| formula | case | functional | remark | harmonic vibrational frequency [cm-1] | harmonic wavenumber ν̃ of the deuterated analogue (D instead of H) [cm-1] |
|---|---|---|---|---|---|
| amorphous SiO2 surface carrying 4.1 × 10¹⁴ OH/cm² | band of the Ru-C stretch of CH bonded to two C and Ru (the lower in wavenumber of 2 such; one mode per cell) at the reacting site before the step O-H* + O-Ru(EtCp)* → (O)2Ru* + EtCpH (earlier: Ru(EtCp)(dmpd) binds at O-H and loses dmpd as Hdmpd; dmpd = 2,4-dimethylpentadienyl), A_cell = 1.5 nm² | r2SCAN+rVV10 | such values missed their lab check in r2SCAN+rVV10; one small patch, and a learned potential made the glass | 436 | 408 |